First-principles data

HSE06 on r²SCAN geometries run on ZnS in F4̄3m, No. 216, slip by 1/2[11̄0] on the (111) plane, shuffle-type slip, 10×10²⁰ h⁺/cm³ of free carriers (remark: not checked against measurements) finished: γ_us (normal relaxation only) = 912 mJ/m²